Compound, Symmetry, Case, Theory, Remark, Result
transition state in the aqueous cleavage of the Ge-H bond of Ge(SiH3)3-H (a cluster model of SiGe) by F⁻ with NH4⁺, -, "3 further explicit waters, etchant at 1 mol/L, its parts already together, direct path with no adduct; at this point: Ge-F forms, Ge-H breaks and H transfer", ωB97M-V/SMD//B3LYP-D4, -, Wiberg bond order between the central Ge and the leaving H 0.26; IAO atomic charge at the Ge centre 0.21 e; IAO partial charge of the leaving hydrogen atom -0.20 e; bond order (Wiberg) of the nascent Ge–F bond 0.36
the reaction Mo((CH3)3CN)2Cl2* → Mo((CH3)3CN)Cl2* + (CH3)3CN* on Mo(110) precovered with 5.7 CH3 per nm², -, 1.75 nm² cell, harmonic transition-state theory on optB88-vdW//rev-vdW-DF2, "the same calculation in rev-vdW-DF2 missed its lab check on clean surfaces' barriers; the barrier may be too high, as the path starts above the reactants' lowest state; may be too fast, as any rise to the separated fragments isn't counted", "log10 of the reactive sticking probability at 300 °C, assuming no blocking by the layer 0.0"
aqueous-phase silicon–germanium bond oxidation of SiH(GeH3)(OH)-GeH3 (a model cluster for SiGe) with H2O2 as the oxidant and F⁻ present, -, "1 mol dm⁻³ preassociated etchant, 3 further water molecules treated explicitly, oxidation in more than one elementary step", r2SCAN-D4/SMD//B3LYP-D4, this method missed its lab check; the change with temperature is unreliable; ωB97M-V's barriers for Ge and SiGe are far above those from measured etch rates, "log10 k (Eyring, per bond, k in s⁻¹, 80 °C, 1 M preassociated etchant) 3.7"
(10-10)-oriented AlN whose outermost Al atoms each carry one NH2 and whose outermost N atoms each carry one H, -, "surface N atom (bonded to H and Al, and to Ta of the adsorbate; accepting an H bond from N, donating an H bond to N; level with the adsorbate-free surface's top heavy atom) beside the adsorbed product of the step N-H* + N-Ta(NH2)4* → (N)2Ta(NH2)3* + NH3 (earlier: TaCl5 binds at N-H and loses Cl as HCl, then NH3 replaces the grafted group's Cl with NH2, releasing HCl (four times)), surface concentration Γ = 1.08 nm⁻²", r2SCAN on r2SCAN+rVV10 geometries, "one NH2 had gained or lost an atom beforehand, which the equation doesn't show; the product may have lower forms", ground-state QTAIM charge of N -1.72 e; Bader charge of N with the core hole (hole charge included) -1.43 e
the reaction SiCl4* → SiCl3* + Cl* on Si-terminated CoSi2(111) precovered with 5.4 Co per nm², -, 1.12 nm² cell, harmonic transition-state theory on r2SCAN+rVV10//rev-vdW-DF2, "the same calculation in rev-vdW-DF2 missed its lab check on clean surfaces' barriers; may include the slab's own magnetism; the program warned about an electronic state; the saddle is mainly another motion than the bond's breaking; may be too fast, as any rise to the separated fragments isn't counted", "lg(k_fwd/s⁻¹) at 200 °C 10.2; lg(k_fwd/s⁻¹) at 300 °C 10.6; lg(k_fwd/s⁻¹) at 400 °C 10.9; log10 γ at 300 °C, γ = reaction probability per gas-surface collision 0.0"
corundum (aluminum oxide), -, "N incorporated on the O sublattice paired with Mg incorporated on the Al sublattice (N(O)–Mg(Al)), charge -1, spin 1/2, about C1 symmetry, nucleus: Al with 5 O at 1.88 to 1.97 Å and 1 N at 1.96 Å, 1.96 Å from the atom with the most spin", DD-PBE0 on HSE06 geometries, -, ²⁷Al CQ -5.03 MHz; net unpaired spin inside the atomic Voronoi polyhedron 0.001 electrons
the gas-phase dissociation Sn(dmae)2⁻ (rearranged) → Sn(dmae) + dmae⁻, -, dmae: 2-dimethylaminoethoxo, ωB97M-V//ωB97X-D3(BJ), not checked against measurements; the ion is at best metastable, dissociation energy (T = 0 K) 1.98 eV
gallium(III) arsenide, -, "interstitial H atom paired with As on the Ga site (H(i)–As(Ga)), charge 0, spin 1/2, about C3v symmetry, nucleus: Ga with 4 As at 2.45 Å, 6.08 Å from the atom with the most spin, mean of 3 alike", PBEsol on HSE06 geometries, this charge is never the stable one, net unpaired spin inside the atomic Voronoi polyhedron 0.004 electrons
α-cristobalite SiO2(101) slab bearing 4.9 single silanols (≡Si-OH) per square nanometer of surface, -, "band of the Si-O stretch of OH bonded to Si (mixed with the motion of the slab's own bonds; one mode per cell) at the reacting site after the step O-HfBr3* + H2S → O-HfBr2(SH)* + HBr (earlier: HfBr4 binds at O-H and loses Br as HBr), cell covering 1.6 square nanometres", DFT (PBEsol), "not checked against measurements; the product may have lower forms; rough, from few k-points", in-plane IR intensity per cell (x + y) 170 km/mol
cadmium telluride, -, Si incorporated on the Cd sublattice (Si(Cd)), r2SCAN+rVV10 with HSE06 band edges, "spin-orbit coupling matters here, and is left out; a charge may not be stable", ε(1+/2+) − Ev 0.90 eV; Ec − ε(1+/2+) 0.67 eV; ε(0/1+) − Ev 1.14 eV; Ec − ε(0/1+) 0.44 eV
dititanium nitride, "P42/mnm, tetragonal", "bound Br–vacancy pair, with the vacancy on the N site,, Br coordinated by 6 Ti, vacancy formation energy included, Br from HBr releasing H2, removed N referenced to elemental N", PBEsol on rescaled r2SCAN geometries, not checked against measurements, dissolution energy neglecting zero-point vibrations 6.79 eV; solution energy E_sol with r²SCAN ZPE 6.82 eV
scission of the bond between Al and CH3CH(CH2)CH3 in Al(CH3CH(CH2)CH3)2(acac)* giving Al(CH3CH(CH2)CH3)(acac)* + CH3CH(CH2)CH3* on the Al/Ru-terminated RuAl(110) slab, -, acac: acetylacetonate, harmonic transition-state theory on rev-vdW-DF2, this method missed its lab check on barriers, "lg(k_fwd/s⁻¹) at 200 °C 5.3; lg(k_fwd/s⁻¹) at 300 °C 6.6; lg(k_fwd/s⁻¹) at 400 °C 7.5; 300 °C reverse rate constant per site at unit coverages, log10(k/s⁻¹) 0.5; log10 γ at 300 °C, γ = reaction probability per gas-surface collision 0.0"
gaseous LaI2(OH), -, name: hydroxodiiodolanthanum, G0W0@ωB97X-D3(BJ)//ωB97X-D3(BJ), not checked against measurements, "EB of occupied level 7 (numbered from the HOMO, degenerate levels grouped) 20.0 eV; EB of occupied level 8 (numbered from the HOMO, degenerate levels grouped) 26.2 eV; EB of occupied level 9 (numbered from the HOMO, degenerate levels grouped) 26.8 eV; EB of occupied level 10 (numbered from the HOMO, degenerate levels grouped) 30.6 eV"
"hydroxylated wurtzite ZnO(0001), with 5.6 bridging OH per nm²", -, "surface Zn atom (bonded to 4 O, and to O of the adsorbate; 1.2 Å below the adsorbate-free surface's top heavy atom; one of 2 alike) beside intact adsorbed hexafluoroacetylacetone (enol), coverage 0.92 per nm²", HSE06 ΔSCF on r2SCAN+rVV10 geometries, "its lab check passed, but had no case like this; the slab has an unscreened polarization field; the slab's own field lowers the top's lines by roughly 0.2 eV against the substrate's; its calibration, in a metal, may not carry over; a bond of the surface opens", "Zn 2p3/2 BE (vs. E_vac of the adsorbate-free surface, one-point calibration to experiment) 1024.29 eV"
a-GaZnO (Ga:Zn = 5:1), -, "O atom (bonded to 2 Ga and 1 Zn; 3.00 Å from the defect) at an O vacancy (charge 0; the missing O was bonded to 2 Ga and 1 Zn; nearest metals Ga at 1.3 Å, Zn at 1.8 Å, Ga at 2.4 Å, Ga at 2.9 Å and Zn at 3.5 Å)", LAK on r2SCAN geometries, such values missed their lab check; a learned potential made the glass, ¹⁷O quadrupolar coupling constant C_Q 4.93 MHz
carbon, "Fd-3m, cubic", "B-vacancy complex (V(C)–B(C)), overall spin moment 1 μB when the defect charge is 0, 2 μB when it is -1", r2SCAN meta-GGA, such values missed their lab check, full width at half maximum of the emission band at 0 K for electron capture at charge 0 0.23 eV; emission bandwidth at 0 K for hole capture by a center of charge -1 0.22 eV